With RPBE//rev-vdW-DF2, we obtain for the reaction Ni(C2H4)Cl* → NiCl* + C2H4* on Ni(111) a transition-state energy relative to the adsorbed reactant of 0.72 eV.
With ωB97X-D3(BJ), we obtain for the activated complex in the gas-phase protolytic reaction between TiI4 and CH3SH that yields Ti(CH3S)I3 and HI (singlet pathway) a d(Ti–I) of the breaking bond of 3.15 Å, a Mayer bond order of the breaking Ti–I bond of 0.40, a d(H–S) of the breaking bond of 1.87 Å, a Mayer bond order of the breaking H–S bond of 0.23, a d(Ti–S) of the forming bond of 2.32 Å and a Mayer bond order between the bond-forming Ti and S atoms of 1.01.
Calculations on Ga on Mg's site next to Li on Mg's site in MgO (space group Fm-3m) (in its lowest form at each charge) with DD-r²SCAN (remark: the supercell may bias an open shell's anisotropy; not checked against measurements) yield a minimum dE_f/dε over defect orientations for biaxial tensile strain in the (001) plane, q = +1, EF at the VBM of -3 meV/%, a maximum dE_f/dε over defect orientations for biaxial tensile strain in the (001) plane, q = +1, EF at the VBM of 21 meV/%, a strain sensitivity of the defect formation energy under [110] uniaxial tensile stress, signed minimum over orientations (q = +1, Fermi level at VBM) of -3 meV/% and a max ∂E_form/∂ε for [110] uniaxial stress, tension positive, maximum taken over orientations, charge state q = +1, εF = VBM of 12 meV/%.
With transition-state theory on r²SCAN+rVV10, we obtain for the reaction La-O + NH3 → La-NH2 + H-O of one molecule with one La-O bond in a-La2O3 (for one 2.34 Å bond chosen as representative, with 7 O around the La under attack and 4 La around the leaving O, at 96°, 102° and 102° to the bond) (remark: not checked against measurements; a learned potential made the glass; other bonds change too; may be several orders of magnitude too high; the search is unsure in glasses with a metal; the attacked bond doesn't fully break; a higher saddle may lie on the way; no tunnelling or back reaction) a log10(r/s⁻¹) for the per-bond rate r at 25 °C and an equilibrium gas pressure of 1 bar of -15.6.
Calculations on Br on N's site in wurtzite InN (space group P63mc) with HSE06 + a hydrogenic model with r²SCAN's band mass (remark: an unsure finite-size correction; this method missed its lab check) yield a (2+/+) CTL above the VBM of 0.66 eV, a (2+/+) CTL below the CBM of 0.02 eV, a (+/0) CTL above the VBM of 0.68 eV and a (+/0) CTL below the CBM of 0.00 eV.
Calculations on a metal-ferroelectric-metal stack of (111)-oriented Pca2_1 Hf0.5Zr0.5O2 and Ir(111) electrodes at zero bias (6 cation planes thick, ordered alloy, fcc Ir strained to fit the film, abrupt single-domain model, polarization counted from cubic fluorite, polarized from bottom to top, with one O vacancy just under cation plane 6 from the bottom (by its place in the cubic fluorite), on a site that is threefold in the bulk, one per 45 Å², neutral cell, planes counted from the interface that the polarization points away from) with r²SCAN+rVV10 (remark: not checked against measurements; the vacancy moved to another sort of site, and these values are for that one) yield an out-of-plane polar shift between the cation and anion sublattices at cation layer 1 of 0.12 Å, an out-of-plane polar shift between the cation and anion sublattices at cation layer 2 of 0.18 Å, an out-of-plane polar shift between the cation and anion sublattices at cation layer 3 of 0.17 Å, an out-of-plane polar shift between the cation and anion sublattices at cation layer 4 of 0.17 Å, an out-of-plane polar shift between the cation and anion sublattices at cation layer 5 of 0.17 Å and an out-of-plane polar shift between the cation and anion sublattices at cation layer 6 of 0.23 Å.
With r²SCAN on HSE06 geometries, we obtain for the point defect Pt_Ga in beta-Ga2O3 (space group C2/m) (charge 0, spin 1/2, on the Ga site with 6 O at a mean 2.00 Å, about C1 symmetry, nucleus: Pt with 6 O at 2.01 to 2.29 Å, part of the defect and with the most spin) (remark: transition-metal guests' couplings missed their lab check; the orbital term is left out, and may be large; in a test radical the isotropic part was over 25% off the all-electron value) an anisotropic ¹⁹⁵Pt hyperfine coupling constant b (A∥ = a + 2b) of 224 MHz.
Calculations on a Zn atom (bonded to 4 O; 3.40 Å from the defect) at an O vacancy with one H 2.1 Å away (charge -1; as H on metal; the missing O was bonded to 1 Ga and 3 Zn; the metals nearest to the vacant site are Ga at 1.5 Å, Zn at 1.7 Å, Zn at 1.8 Å, Zn at 2.0 Å and Zn at 3.3 Å) in amorphous In-Ga-Zn oxide (In:Ga:Zn = 1:1:2) with DFT (r2SCAN) (remark: such values missed their lab check; a learned potential made the glass; it may ionize in a larger cell; metals trap two of the electrons, and in HSE06 such forms are almost never as stable as charge +1) yield a C_Q(⁶⁷Zn) of -29.1 MHz and an asymmetry ηQ of the quadrupole coupling tensor of 0.33.
Calculations on GaN, layered hexagonal, buckling suppressed by constraint, cation-site dopants Sr (8.33%) and Si (8.33%) (fully relaxed, single Ga40Sr4Si4N48 SQS) with DFT (r2SCAN) (remark: not checked against measurements) yield an energy relative to the wurtzite-type (B4) structure of 465.2 meV per formula unit.
With r²SCAN+rVV10, we obtain for WSSe bilayer halfway between AbA BcB and AbA CaC stacking, lower layer S-W-Se and upper layer Se-W-S from the bottom (anion sites in capitals, lowest plane first, at a biaxial strain of +4%) (remark: not checked against measurements) an energy relative to AbA BcB stacking of 15.27 meV per unit cell and a perpendicular distance between facing atomic planes of neighbouring layers of 3.381 Å.
With DFT (r2SCAN), we obtain for the asymmetric 48.9° grain boundary (1 -4 0)/(-10 -2 7) (Σ51) in fluorite PtAl2 an excess volume per area, ΔV/A of -0.08 Å, a shortest Al–Al interatomic distance of 2.61 Å, a minimum Al-Pt distance of 2.41 Å and a shortest Pt–Pt interatomic distance of 2.78 Å.
Calculations on an O atom (bonded to 1 In and 3 Zn; to 4 Zn without the defect; 2.43 Å from the defect) at an O vacancy (charge +2; the missing O was bonded to 2 In and 1 Zn; nearest metals In at 2.4 Å, In at 2.4 Å, Zn at 2.7 Å, Zn at 3.0 Å and Zn at 3.4 Å) in amorphous InZnO_x (In/Zn = 1/3) with DFT (r2SCAN) (remark: not checked against measurements; a learned potential made the glass; without the cell's charged background, about 0.2 eV higher per unit of positive charge; with the core hole its sign may differ) yield an O 1s binding energy shift in the initial-state approximation, relative to the O mean in the pristine film of 0.05 eV and a ΔEB(O 1s, initial state) with respect to the same site in the defect-free cell of 0.20 eV.
With PBEsol with a finer k-mesh on r²SCAN+rVV10 geometries, we obtain for a shorted metal-ferroelectric-metal structure of Pca2_1 HfO2(001) with Mo(110) as top and bottom electrodes (8 cation planes thick, bcc Mo strained to fit the film, abrupt single-domain model, polarization counted from cubic fluorite, with 1/2 H added for each outermost cation at its top interface, polarized away from the top interface) (remark: not checked against measurements; includes any change in the interface's reconstruction) an uncorrected ΔEH vs. stoichiometric interface and H2 (0 K) of -0.48 eV per H added.
Calculations on Fe on Ga's site near the interface of amorphous Al2O3 on amorphous InGaZnO4 (0.4 Å into the amorphous InGaZnO4 from interface 2, at a site bonded to 5 O) with hybrid DFT (HSE06) (remark: one site in one model; one charge is only metastable; the glass itself may hold the carrier; includes rebonding) yield a vertical CTL (-1 → 0) referenced to the VBM of a-InGaZnO4 of 1.36 eV, an energy gained by relaxing the defect in charge state 0 from the geometry of charge state -1 of 1.56 eV and a ΔQ between the relaxed geometries of charge states 0 and -1 of 6.6 amu^½ Å.
Calculations on sulfur replacing one cobalt atom in the outermost layer of the (110) surface of CoSi2 terminated by cobalt and silicon (S displaced from the lattice site after relaxation) with rev-vdW-DF2 yield a h_S above the clean-surface top atomic plane of 1.43 Å, an off-center displacement of S of 2.01 Å, a shortest S–Si distance of 2.22 Å, a S Bader charge of -1.13 e and a largest host-lattice atomic displacement u_max of 0.23 Å.
With r²SCAN ΔSCF on r²SCAN+rVV10 geometries, we obtain for a surface Hf atom (bonded to 6 O and H; 1.0 Å below the adsorbate-free surface's top heavy atom) beside reacted Si2H6 (split into H5Si2 (on Hf and O) and H (on Hf)) on clean (001) face of HfO2 in the monoclinic phase (θ = 0.95 nm⁻²) (remark: its lab check passed, but had no case like this; the surface is metastable, as it has a lower form; its calibration, in a metal, may not carry over; other products may be lower; less sure for a transition metal in a compound) a Hf 4f7/2 BE (vs. E_vac of the adsorbate-free surface, one-point calibration to experiment) of 21.88 eV.
With r²SCAN with half a core hole, we obtain for an O atom (neighbours Zn at 1.93 Å (which has 4 O), Zn at 1.95 Å (3 O), Ga at 1.96 Å (4 O), Zn at 1.97 Å (4 O); 2.86 Å from the defect) at an O vacancy (charge +2; the missing O was bonded to 4 Zn; nearest metals Zn at 2.4 Å, Zn at 2.5 Å, Zn at 2.5 Å, Zn at 2.7 Å and Zn at 3.6 Å) in amorphous GaZnO_x (Ga/Zn = 1/5) (broadening = 1 eV, energy calibrated to expt. ZnO peak) (remark: not checked against measurements; a learned potential made the glass) a maximum cross-section σ_max of the 1st of 4 O K-edge absorption peaks of 1.20 Mb, a X-ray absorption cross-section σ at the 2nd of 4 O K-edge peaks of 1.28 Mb, a σ_abs at the 3rd of 4 O K-edge peaks of 0.54 Mb and a cross section at the 4th of 4 maxima in the O K-edge XANES of 0.64 Mb.
With B3LYP-D4/C-PCM, we obtain for the third intermediate in the aqueous cleavage of the Ge-O bond of Ge(OH)F2-OSiH3 (a cluster model of SiGe's oxide) by F⁻ (3 further explicit waters, etchant at 1 mol/L, associative path; at this point: adduct) a Ge-O bond distance (bond to the leaving group) of 1.923 Å.
Calculations on the gas-phase abstraction Rh(EtCp)(cod) + OH → Rh(cyclo[C(CH2CH2)CHCHCHCH])(cod) + H2O (cod: 1,5-cyclooctadiene) with r²SCAN-D4//ωB97X-D3(BJ) (remark: the same calculation in ωB97M-V missed its lab check on activation energies) yield a Δ‡H at 298 K (doublet PES, referenced to separated reactants) of -25.9 kJ mol⁻¹.
With LAK on r²SCAN geometries, we obtain for an In atom (with a share of the trapped electrons; neighbours O at 2.12, 2.18, 2.26 and 2.45 Å; nearest metal Ga at 3.10 Å; 1.76 Å from the defect) at an O vacancy (charge 0; the missing O was bonded to 2 In and 1 Ga; nearest metals In at 1.5 Å, In at 1.8 Å, Ga at 2.2 Å, In at 3.6 Å and Ga at 3.7 Å) in amorphous multicomponent oxide with In, Ga and Zn cations in a mole ratio of 3:2:1 (remark: such values missed their lab check, which had only other elements; a learned potential made the glass; the structure isn't a minimum in HSE06) a ¹¹⁵In C_Q of 229 MHz and an asymmetry ηQ of the quadrupole coupling tensor of 0.43.
With optB88-vdW//rev-vdW-DF2, we obtain for BH2 on the (321) surface of molybdenum precovered with 3.6 N(CH3)2 species per nm² (in-plane cell area 1.11 nm²) (remark: the same calculation in rev-vdW-DF2 missed its lab check on clean surfaces; the layer rearranges into a higher form than its reference, and a lower one may exist) an E_f (vs. BH3(g), H2(g)) of -2.17 eV and a ΔE_ads relative to the clean surface (positive = weaker adsorption) of 0.36 eV.
Calculations on the reaction SiH3N(CH3)2* → SiH2N(CH3)2* + H* on Ni-terminated δ-Ni2Si(100) (axes b < a < c) precovered with 5.7 Cl per nm² (1.05 nm² cell) with RPBE//rev-vdW-DF2 (remark: the layer rearranges into a higher form than its reference, and a lower one may exist; the top lies below the separated reactants or products) yield an ETS − E(gas-phase reactant) of -0.56 eV and a ΔΔE_TS (covered − clean, each vs. gas phase) of 0.52 eV.
With rev-vdW-DF2, we obtain for CHCHCHCHC on Si-terminated HfSi(210) (b < c < a setting) (remark: this method missed its lab check) an E_f (vs. CH4(g), H2(g)) of 5.00 eV.
Calculations on the reaction Si-O + H2 → Si-H + H-O of one molecule with one Si-O bond in a-Al2SiO5 (for one 1.57 Å Si–O bond chosen for a low-energy transition state, attacked Si bonded to 4 O, leaving O bonded to 1 Si and 1 Al with a bond angle of 121°) with PBE0-D3(BJ) on r²SCAN+rVV10 geometries (remark: barely checked against measurements; a learned potential made the glass; other bonds change too; probably about 0.2 eV too low, to judge by coupled cluster on molecules; the search is unsure in glasses with a metal; the attacked bond doesn't fully break) yield an ETS (vs. free gas + empty glass) of 1.58 eV and a ΔE‡ relative to the molecule's lowest minimum beside the bond of 1.51 eV.
With ωB97M-V/SMD//B3LYP-D4 with no outer waters, we obtain for [Ce(C2H6O7P2)(H2O)6]⁺(aq) (capped square antiprismatic, doublet, ligand bound by 1 alcohol OH and 2 phosphoryl O, protonated at coordinated alcohol O and phosphoryl O ×2; ligand, in any protonation state: 1-hydroxyethane-1,1-diphosphonate) a HOMO level of -8.949 eV, an ε_LUMO (orbital may be diffuse) of 0.299 eV, a continuum solvation free energy ΔG_solv of -592.0 kJ mol⁻¹ and an electric dipole moment with respect to the center of mass of 33.43 D.
Calculations on the point defect P_i in TiSi (space group Pnma) (1 bar P2 atmosphere, in the absence of compound formation) with PBEsol on rescaled r²SCAN geometries (remark: not checked against measurements) yield a log₁₀ ceq (dissolved P atoms per host atom, T = 100 °C) of -26.2, a log₁₀ ceq (dissolved P atoms per host atom, T = 400 °C) of -16.8 and a log₁₀ ceq (dissolved P atoms per host atom, T = 800 °C) of -12.3.
With HSE06 on r²SCAN+rVV10 geometries, we obtain for P21/c-ZrO2 (coherent with the (011) plane of the polar phase at +2% biaxial strain, in its own most stable orientation) (remark: not checked against measurements) a HOMO energy relative to the polar Pca2_1 film, anion-aligned of -0.16 eV and a CBM relative to the polar Pca21 film's CBM, anion-aligned of -0.11 eV.
Calculations on the reaction Al(hfac)(CH3)2* → Al(hfac)(CH3)* + CH3* on Al/Cu-terminated η2-CuAl(001) (axes b < c < a) (hfac: hexafluoroacetylacetonate) with harmonic transition-state theory on RPBE//rev-vdW-DF2 yield a log10 of the forward rate constant in s⁻¹ at 200 °C of 6.9, a log10 of the forward rate constant in s⁻¹ at 300 °C of 7.9, a log10 of the forward rate constant in s⁻¹ at 400 °C of 8.7, a 300 °C reverse rate constant per site at unit coverages, log10(k/s⁻¹) of 0.4 and a log10 of the reaction probability per incident gas molecule at 300 °C of -6.5.
With PBE0-D3(BJ)/SMD//B3LYP-D4, we obtain for the aqueous cleavage of the Si-O bond of Si(CH=CH2)(CH3)2-OSiH3 (a cluster model of a silylated oxide or low-k film) by H3PO4 (with 3 extra water molecules treated explicitly, 1 mol L⁻¹ etchant, direct pathway involving no adduct) (remark: this method missed its lab check) a Gibbs free energy of the reactant complex relative to the separated reactants at 25 °C of 21.9 kJ mol⁻¹, a Gibbs energy at 25 °C of the activated complex (forming Si···O, breaking Si···O, transfer of 3 H) minus that of the isolated reactants of 96.9 kJ mol⁻¹ and a relative free energy of the product complex (PC) at 25 °C, with the sum of the isolated reactants set to zero of 10.0 kJ mol⁻¹.
With DFT (PBEsol), we obtain for a single Na adatom on monolayer MoTe2 (remark: the same calculation in r2SCAN+rVV10 missed its lab check on metal adatoms) an energy of adsorption from the free atom (negative for stable adsorption) of -0.905 eV.
Calculations on the product complex of the gas-phase silylation Co(acac)2 + Si2H6 → Co(SiH3)(acac) + SiH3OC(CH3)(CHC(CH3)(O)) (quartet; acac: acetylacetonate) with ωB97X-D3(BJ) yield a r(Si–O) for the bond made in the reaction of 1.69 Å and a MBO of the Si–O bond that forms in the reaction of 0.93.
With r²SCAN with HSE06 band edges, we obtain for the point defect As_i in rhombohedral perovskite LaAlO3 (best-case growth conditions for incorporation, μ_As = 0 eV with the elemental standard state as zero) (remark: a lower state may be missing; not checked against measurements) a defect formation energy of the +3 charge state for EF at the valence band edge of 1.11 eV, a defect formation energy of the +2 charge state for EF at the valence band edge of 3.67 eV, a defect formation energy of the +1 charge state for EF at the valence band edge of 6.01 eV, a defect formation energy of the -1 charge state for EF at the valence band edge of 13.92 eV and a midgap formation energy of 8.67 eV.